First-principles data

Within PBEsol on r²SCAN+rVV10 geometries, a slab model of the orthorhombic Pca21 HfO$_{2}$ (001) surface (free-standing, 6 cation layers) (polar axis ∥ c, per 1×2 cell of 52 Å²: 2 OH⁻ on the positive face, 2 H⁺ on the negative face, 2 Nd-for-Hf substitutions, 1 O vacancy, with Nd in the surface cation layer at the positive end of the polarization) (remark: not checked against measurements; sensitive to the arrangement of H) is found to have a change on doping in the vacuum-level step (polarization's positive face minus polarization's negative face) of -0.40 eV.
a slab model of the orthorhombic Pca21 Hf$_{0.5}$Zr$_{0.5}$O$_{2}$ (001) surface (free-standing, 6 cation layers) (polar axis c, Hf and Zr in alternate planes, 1×2 cell, with 2 × (OH⁻ added on the positive face and H⁺ added on the negative face), doped with 1 Sr for Hf and 1 O vacancy per 53 Å² cell, dopants in the middle layers) was studied in r²SCAN+rVV10 (remark: not checked against measurements; the doped film is only metastable; sensitive to the arrangement of H; its sign can depend on which middle layer the dopants took), where its change on doping in the vacuum-level step (polarization's positive face minus polarization's negative face) equals -0.41 eV.
Within r²SCAN+rVV10, a slab model of the orthorhombic Pca21 HfO$_{2}$ (001) surface (free-standing, 6 cation layers) (polar axis: c, cell: 1x2 (52 Å²), adsorbates per cell: 2 each of OH⁻ (positive face) and H⁺ (negative face), dopants per cell: 2 La on Hf sites (middle layers), O vacancies per cell: 1) (remark: not checked against measurements; the doped film is only metastable; sensitive to the arrangement of H; its sign can depend on which middle layer the dopants took) is found to have a change on doping in the vacuum-level step (polarization's positive face minus polarization's negative face) of -1.53 eV.
a slab model of the orthorhombic Pca21 HfO$_{2}$ (001) surface (free-standing, 6 cation layers) (polar axis: c, cell: 1x2 (52 Å²), adsorbates per cell: 2 each of OH⁻ (positive face) and H⁺ (negative face), dopants per cell: 1 Ba on Hf sites (middle layers), O vacancies per cell: 1) was studied in PBEsol on r²SCAN+rVV10 geometries (remark: not checked against measurements; the doped film is only metastable; includes a lasting rearrangement of the host; sensitive to the arrangement of H; its sign can depend on which middle layer the dopants took), where its change on doping in the vacuum-level step (polarization's positive face minus polarization's negative face) equals -0.41 eV.
a slab model of the orthorhombic Pca21 ZrO$_{2}$ (001) surface (free-standing, 6 cation layers) (polar axis: c, cell: 1x2 (53 Å²), adsorbates per cell: 2 each of OH⁻ (positive face) and H⁺ (negative face), dopants per cell: 1 Sr on Zr sites (middle layers), O vacancies per cell: 1) was studied in LDA on r²SCAN+rVV10 geometries (remark: not checked against measurements; sensitive to the arrangement of H; its sign can depend on which middle layer the dopants took), where its change on doping in the vacuum-level step (polarization's positive face minus polarization's negative face) equals -1.35 eV.
a slab model of the orthorhombic Pca21 HfO$_{2}$ (001) surface (free-standing, 6 cation layers) (polar axis c, 1×2 cell, with 2 × (OH⁻ added on the positive face and H⁺ added on the negative face), doped with 1 Y for Hf and 1 interstitial H per 52 Å² cell, dopants in the outermost cation layer at the polarization's positive face) was studied in LDA on r²SCAN+rVV10 geometries (remark: not checked against measurements; sensitive to the arrangement of H), where its change on doping in the vacuum-level step (polarization's positive face minus polarization's negative face) equals -0.59 eV.
Within PBEsol on r²SCAN+rVV10 geometries, a slab model of the orthorhombic Pca21 ZrO$_{2}$ (001) surface (free-standing, 6 cation layers) (polar axis c, 1×2 cell, with 2 × (OH⁻ added on the positive face and H⁺ added on the negative face), doped with 1 Al for Zr and 1 interstitial H per 53 Å² cell, dopants in the outermost cation layer at the polarization's negative face) (remark: not checked against measurements; sensitive to the arrangement of H) is found to have a change on doping in the vacuum-level step (polarization's positive face minus polarization's negative face) of -1.35 eV.
Within r²SCAN+rVV10, a slab model of the orthorhombic Pca21 Hf$_{0.5}$Zr$_{0.5}$O$_{2}$ (001) surface (free-standing, 6 cation layers) (polar axis c, Hf and Zr in alternate planes, 1×2 cell, with 2 × (OH⁻ added on the positive face and H⁺ added on the negative face), doped with 2 La for Hf and 1 O vacancy per 53 Å² cell, dopants in the middle layers) (remark: not checked against measurements; the doped film is only metastable; sensitive to the arrangement of H; its sign can depend on which middle layer the dopants took) is found to have a change on doping in the vacuum-level step (polarization's positive face minus polarization's negative face) of -0.09 eV.
a slab model of the orthorhombic Pca21 Hf$_{0.5}$Zr$_{0.5}$O$_{2}$ (001) surface (free-standing, 6 cation layers) (polar axis c, Hf and Zr in alternate planes, 1×2 cell, with 2 × (OH⁻ added on the positive face and H⁺ added on the negative face), doped with 1 Ti for Hf per 53 Å² cell, dopants in the middle layers) was studied in r²SCAN+rVV10 (remark: not checked against measurements; sensitive to the arrangement of H; its sign can depend on which middle layer the dopants took), where its change on doping in the vacuum-level step (polarization's positive face minus polarization's negative face) equals 0.13 eV.